According to transition-state theory with Eckart tunneling on PW6B95-D3(BJ)//ωB97X-D3(BJ), the gas-phase ligand exchange Ti(CH3)Cl3 + AlH(CH3)2 → TiHCl3 + Al(CH3)3 (remark: not checked against measurements; overstated, as the saddle lies below the reactants) has a log₁₀ of the second-order rate constant (cm³ molecule⁻¹ s⁻¹) in the infinite-pressure limit at 100 °C of -13.9, a log₁₀ of the second-order rate constant (cm³ molecule⁻¹ s⁻¹) in the infinite-pressure limit at 200 °C of -14.2, a log₁₀ of the second-order rate constant (cm³ molecule⁻¹ s⁻¹) in the infinite-pressure limit at 300 °C of -14.4 and a log₁₀ of the second-order rate constant (cm³ molecule⁻¹ s⁻¹) in the infinite-pressure limit at 400 °C of -14.6. According to transition-state theory with Eckart tunneling on r²SCAN-D4//ωB97X-D3(BJ), the gas-phase oxidative addition MoHCp(CO)2 + CH3OH → MoH2(CH3O)Cp(CO)2 (remark: the same calculation in ωB97M-V missed its lab check on rates; may be far slower at low pressure) has a log₁₀ of the second-order rate constant (cm³ molecule⁻¹ s⁻¹) in the infinite-pressure limit at 100 °C of -13.9, a log₁₀ of the second-order rate constant (cm³ molecule⁻¹ s⁻¹) in the infinite-pressure limit at 200 °C of -14.1, a log₁₀ of the second-order rate constant (cm³ molecule⁻¹ s⁻¹) in the infinite-pressure limit at 300 °C of -14.1 and a log₁₀ of the second-order rate constant (cm³ molecule⁻¹ s⁻¹) in the infinite-pressure limit at 400 °C of -14.2. At the transition-state theory with Eckart tunneling on r²SCAN-D4//ωB97X-D3(BJ) level, the gas-phase reaction MoH2Cp2 + SiH(OSiH3)3 → MoH(Si(OSiH3)3)Cp2 + H2 (second reactant: a molecular model of a hydride; surface modeled: silica) (remark: not checked against measurements) shows a log₁₀ of the second-order rate constant (cm³ molecule⁻¹ s⁻¹) in the infinite-pressure limit at 100 °C of -39.1, a log₁₀ of the second-order rate constant (cm³ molecule⁻¹ s⁻¹) in the infinite-pressure limit at 200 °C of -33.9, a log₁₀ of the second-order rate constant (cm³ molecule⁻¹ s⁻¹) in the infinite-pressure limit at 300 °C of -30.5 and a log₁₀ of the second-order rate constant (cm³ molecule⁻¹ s⁻¹) in the infinite-pressure limit at 400 °C of -28.0. According to transition-state theory with Eckart tunneling on ωB97M-V//ωB97X-D3(BJ), the formation of RhCl2 and GeH3Cl from RhCl3 and GeH3 via gas-phase abstraction (remark: not checked against measurements; in ωB97M-V at 300 °C it's limited by collisions, so only an upper bound; a ground state's spin is unsure; needs a change of spin, so may be far slower; overstated, as the saddle lies below the reactants) has a common logarithm of the second-order rate constant k$_{∞}$ in cm³/(molecule·s) at 100 °C via the doublet pathway of -9.5, a common logarithm of the second-order rate constant k$_{∞}$ in cm³/(molecule·s) at 200 °C via the doublet pathway of -9.5, a common logarithm of the second-order rate constant k$_{∞}$ in cm³/(molecule·s) at 300 °C via the doublet pathway of -9.4 and a common logarithm of the second-order rate constant k$_{∞}$ in cm³/(molecule·s) at 400 °C via the doublet pathway of -9.4. At the transition-state theory with Eckart tunneling on PBE0-D3(BJ)//ωB97X-D3(BJ) level, the gas-phase addition Mo((CH3)3CN)2Cl2 + SiH4 → Mo((CH3)3CNH)((CH3)3CN)(SiH3)Cl2 (remark: not checked against measurements; may be far slower at low pressure) shows a log₁₀ of the second-order rate constant (cm³ molecule⁻¹ s⁻¹) in the infinite-pressure limit at 100 °C of -29.0, a log₁₀ of the second-order rate constant (cm³ molecule⁻¹ s⁻¹) in the infinite-pressure limit at 200 °C of -25.9, a log₁₀ of the second-order rate constant (cm³ molecule⁻¹ s⁻¹) in the infinite-pressure limit at 300 °C of -23.7 and a log₁₀ of the second-order rate constant (cm³ molecule⁻¹ s⁻¹) in the infinite-pressure limit at 400 °C of -22.2. At the transition-state theory with Eckart tunneling on CCSD(T)//ωB97X-D3(BJ) level, the gas-phase protolysis Al(CH3)(NH2)Cl + NH3 → Al(NH2)2Cl + CH4 (remark: the same calculation in ωB97M-V missed its lab check on rates) shows a log₁₀ of the second-order rate constant (cm³ molecule⁻¹ s⁻¹) in the infinite-pressure limit at 100 °C of -18.7, a log₁₀ of the second-order rate constant (cm³ molecule⁻¹ s⁻¹) in the infinite-pressure limit at 200 °C of -17.6, a log₁₀ of the second-order rate constant (cm³ molecule⁻¹ s⁻¹) in the infinite-pressure limit at 300 °C of -16.8 and a log₁₀ of the second-order rate constant (cm³ molecule⁻¹ s⁻¹) in the infinite-pressure limit at 400 °C of -16.2. At the transition-state theory with Eckart tunneling on PBE0-D3(BJ)//ωB97X-D3(BJ) level, the gas-phase ligand exchange Ti(N(CH3)2)3Cp + Si2H6 → TiH(N(CH3)2)2Cp + CH3N(CH3)SiH2SiH3 (remark: not checked against measurements) shows a log₁₀ of the second-order rate constant (cm³ molecule⁻¹ s⁻¹) in the infinite-pressure limit at 100 °C of -23.5, a log₁₀ of the second-order rate constant (cm³ molecule⁻¹ s⁻¹) in the infinite-pressure limit at 200 °C of -22.0, a log₁₀ of the second-order rate constant (cm³ molecule⁻¹ s⁻¹) in the infinite-pressure limit at 300 °C of -21.0 and a log₁₀ of the second-order rate constant (cm³ molecule⁻¹ s⁻¹) in the infinite-pressure limit at 400 °C of -20.2. At the transition-state theory with Eckart tunneling on r²SCAN-D4//ωB97X-D3(BJ) level, the homogeneous gas reaction in which MoH(O)$_{2}$Br and SiH$_{4}$ swap ligands to yield MoH$_{2}$(O)$_{2}$ and SiH$_{3}$Br (remark: not checked against measurements) shows a log₁₀ of the second-order rate constant (cm³ molecule⁻¹ s⁻¹) in the infinite-pressure limit at 100 °C of -25.1, a log₁₀ of the second-order rate constant (cm³ molecule⁻¹ s⁻¹) in the infinite-pressure limit at 200 °C of -22.6, a log₁₀ of the second-order rate constant (cm³ molecule⁻¹ s⁻¹) in the infinite-pressure limit at 300 °C of -21.0 and a log₁₀ of the second-order rate constant (cm³ molecule⁻¹ s⁻¹) in the infinite-pressure limit at 400 °C of -19.8. According to transition-state theory with Eckart tunneling on ωB97M-V//ωB97X-D3(BJ), the silylation channel of the gas-phase In(CH$_{3}$)$_{3}$ + Si$_{2}$Cl$_{6}$ reaction leading to In(SiCl$_{3}$)(CH$_{3}$)$_{2}$ + SiCl$_{3}$CH$_{3}$ (remark: not checked against measurements; a lower saddle may exist) has a log₁₀ of the second-order rate constant (cm³ molecule⁻¹ s⁻¹) in the infinite-pressure limit at 100 °C of -29.1, a log₁₀ of the second-order rate constant (cm³ molecule⁻¹ s⁻¹) in the infinite-pressure limit at 200 °C of -26.4, a log₁₀ of the second-order rate constant (cm³ molecule⁻¹ s⁻¹) in the infinite-pressure limit at 300 °C of -24.5 and a log₁₀ of the second-order rate constant (cm³ molecule⁻¹ s⁻¹) in the infinite-pressure limit at 400 °C of -23.2. At the transition-state theory with Eckart tunneling on ωB97M-V//ωB97X-D3(BJ) level, the gas-phase protolysis NiCp2 + CH3SH → Ni(CH3S)Cp + CpH (remark: this method missed its lab check on rates) shows a log₁₀ of the second-order rate constant (cm³ molecule⁻¹ s⁻¹) in the infinite-pressure limit at 100 °C of -24.5, a log₁₀ of the second-order rate constant (cm³ molecule⁻¹ s⁻¹) in the infinite-pressure limit at 200 °C of -22.2, a log₁₀ of the second-order rate constant (cm³ molecule⁻¹ s⁻¹) in the infinite-pressure limit at 300 °C of -20.7 and a log₁₀ of the second-order rate constant (cm³ molecule⁻¹ s⁻¹) in the infinite-pressure limit at 400 °C of -19.6. At the transition-state theory with Eckart tunneling on r²SCAN-D4//ωB97X-D3(BJ) level, the gas-phase protolysis AlH(CH3)2 + CH3SH → Al(CH3S)(CH3)2 + H2 (remark: the same calculation in ωB97M-V missed its lab check on rates; overstated, as the saddle lies below the reactants) shows a log₁₀ of the second-order rate constant (cm³ molecule⁻¹ s⁻¹) in the infinite-pressure limit at 100 °C of -10.5, a log₁₀ of the second-order rate constant (cm³ molecule⁻¹ s⁻¹) in the infinite-pressure limit at 200 °C of -11.3, a log₁₀ of the second-order rate constant (cm³ molecule⁻¹ s⁻¹) in the infinite-pressure limit at 300 °C of -11.8 and a log₁₀ of the second-order rate constant (cm³ molecule⁻¹ s⁻¹) in the infinite-pressure limit at 400 °C of -12.1. According to transition-state theory with Eckart tunneling on PW6B95-D3(BJ)//ωB97X-D3(BJ), the gas-phase abstraction SiH3N(CH3)2 + CF3 → SiH2N(CH3)2 + CHF3 has a log₁₀ of the second-order rate constant (cm³ molecule⁻¹ s⁻¹) in the infinite-pressure limit at 100 °C of -14.6, a log₁₀ of the second-order rate constant (cm³ molecule⁻¹ s⁻¹) in the infinite-pressure limit at 200 °C of -14.5, a log₁₀ of the second-order rate constant (cm³ molecule⁻¹ s⁻¹) in the infinite-pressure limit at 300 °C of -14.4 and a log₁₀ of the second-order rate constant (cm³ molecule⁻¹ s⁻¹) in the infinite-pressure limit at 400 °C of -14.3. According to transition-state theory with Eckart tunneling on r²SCAN-D4//ωB97X-D3(BJ), the gas-phase oxygen transfer Cu(acac) + N2O → CuO(acac) + N2 (acac: acetylacetonate) (remark: the same calculation in ωB97M-V missed its lab check on rates; needs a change of spin, so may be far slower; a path in another spin may be far faster; a far lower saddle may exist) has a log10 of the high-pressure-limit rate constant (cm³ molecule⁻¹ s⁻¹) for the triplet pathway at 100 °C of -22.9, a log10 of the high-pressure-limit rate constant (cm³ molecule⁻¹ s⁻¹) for the triplet pathway at 200 °C of -20.9, a log10 of the high-pressure-limit rate constant (cm³ molecule⁻¹ s⁻¹) for the triplet pathway at 300 °C of -19.5 and a log10 of the high-pressure-limit rate constant (cm³ molecule⁻¹ s⁻¹) for the triplet pathway at 400 °C of -18.6. According to transition-state theory with Eckart tunneling on PW6B95-D3(BJ)//ωB97X-D3(BJ), the gas-phase ligand exchange Ni(dmap)2 + Si2H6 → NiH(dmap) + CH3N(CH3)CH2CH(CH3)OSiH2SiH3 (dmap: 1-dimethylamino-2-propoxide) (remark: not checked against measurements; needs a change of spin, so may be far slower; a path in another spin may be far faster) has a log10 of the high-pressure-limit rate constant (cm³ molecule⁻¹ s⁻¹) for the triplet pathway at 100 °C of -17.7, a log10 of the high-pressure-limit rate constant (cm³ molecule⁻¹ s⁻¹) for the triplet pathway at 200 °C of -15.6, a log10 of the high-pressure-limit rate constant (cm³ molecule⁻¹ s⁻¹) for the triplet pathway at 300 °C of -15.2 and a log10 of the high-pressure-limit rate constant (cm³ molecule⁻¹ s⁻¹) for the triplet pathway at 400 °C of -15.0. At the transition-state theory with Eckart tunneling on r²SCAN-D4//ωB97X-D3(BJ) level, the homogeneous gas-phase protolytic reaction between ReF$_{6}$ and N$_{2}$H$_{4}$ producing Re(NH$_{2}$NH)F$_{5}$ and HF (remark: the same calculation in ωB97M-V missed its lab check on rates; strong spin-orbit coupling is left out) shows a log₁₀ of the second-order rate constant (cm³ molecule⁻¹ s⁻¹) in the infinite-pressure limit at 100 °C of -16.1, a log₁₀ of the second-order rate constant (cm³ molecule⁻¹ s⁻¹) in the infinite-pressure limit at 200 °C of -16.0, a log₁₀ of the second-order rate constant (cm³ molecule⁻¹ s⁻¹) in the infinite-pressure limit at 300 °C of -15.8 and a log₁₀ of the second-order rate constant (cm³ molecule⁻¹ s⁻¹) in the infinite-pressure limit at 400 °C of -15.7. At the transition-state theory with Eckart tunneling on PBE0-D3(BJ)//ωB97X-D3(BJ) (ωB97X-V for some structures) level, the gas-phase silylation Ni(dmap)2 + SiH2Cl2 → Ni(SiHCl2)(dmap) + Hdmap (Hdmap: 1-dimethylamino-2-propanol, dmap: 1-dimethylamino-2-propoxide) (remark: not checked against measurements; needs a change of spin, so may be far slower; another path, which needs no crossing of spins, may set the rate) shows a log10 of the high-pressure-limit rate constant (cm³ molecule⁻¹ s⁻¹) for the triplet pathway at 100 °C of -20.3, a log10 of the high-pressure-limit rate constant (cm³ molecule⁻¹ s⁻¹) for the triplet pathway at 200 °C of -19.0, a log10 of the high-pressure-limit rate constant (cm³ molecule⁻¹ s⁻¹) for the triplet pathway at 300 °C of -18.3 and a log10 of the high-pressure-limit rate constant (cm³ molecule⁻¹ s⁻¹) for the triplet pathway at 400 °C of -17.7.